First-principles data

TaRh2Ni (space group I4/mmm), (100) surface, 5.8 Å film by MACE-MPA-0 (machine-learned potential) -> γ_surf 2.33 J/m²
AlNiSc2(110) surface (space group P4/mmm), 9.1 Å film by SevenNet-0 (machine-learned potential) -> γ_surf 1.20 J/m²
Br5InNa4(110) surface (space group I4/m), 13.5 Å film by PBEsol -> γ_surf 0.23 J/m²
PdCo2Ge2 (space group P4/mbm), (101) surface, 8.8 Å film by r2SCAN (remark: doubtful) -> γ_surf 1.33 J/m²
BiSc2Te(11-20) surface (space group R-3m), 6.2 Å film by BEEF-vdW -> γ_surf 0.79 J/m²
BaMn3As3 (space group P63/m), (0001) surface, 10.2 Å film by optB88-vdW (remark: doubtful: it includes the strain energy of another functional's geometry) -> γ_surf 1.09 J/m²
In4Sc5Zr(101) surface (space group P4/mmm), 9.7 Å film by HSE06 (remark: doubtful: it includes the strain energy of another functional's geometry) -> γ_surf 1.36 J/m²
MgSnYb(10-10) surface (space group P-62m), 6.5 Å film by PBEsol -> γ_surf 1.10 J/m²
BiCa2Pd2(100) surface (space group C2/c), 19.4 Å film by vdW-DF3-opt1 (remark: doubtful: it includes the strain energy of another functional's geometry) -> γ_surf 0.92 J/m²
orthorhombic perovskite zinc metagermanate(001) surface, 5.0 Å film by PET-OMAD-S (machine-learned potential) -> γ_surf 1.14 J/m²
Ag5AuZn6(010) surface (space group Cmmm), 19.7 Å film by PBEsol -> γ_surf 1.07 J/m²
GaMn2V(110) surface (space group Fm-3m), 4.1 Å film by LDA+SOC (remark: doubtful: it includes the strain energy of another functional's geometry) -> γ_surf 2.51 J/m²
Ni3Ge2 (space group R-3m), (10-11) surface, 8.3 Å film by LDA (remark: doubtful: it includes the strain energy of another functional's geometry) -> γ_surf 1.77 J/m²
KLaNaNbO5(100) surface (space group P4/nmm), 5.8 Å film by HSE06 -> γ_surf 0.79 J/m²
AuScSn(10-10) surface (space group P63mc), 7.8 Å film by AM05 (remark: doubtful: it includes the strain energy of another functional's geometry) -> γ_surf 1.50 J/m²
TaNiP (space group Pnma), (100) surface, 9.1 Å film by PBEsol -> γ_surf 2.75 J/m²